Calculated properties

With r2SCAN meta-GGA, we obtain for K2PbO3 [P63/mcm] a strongest IR peak position of 283 cm^-1, an IIR of the strongest band of 2174 km/mol, an IR intensity summed over all modes of 2975 km/mol and an ωLO,max of 473 cm^-1.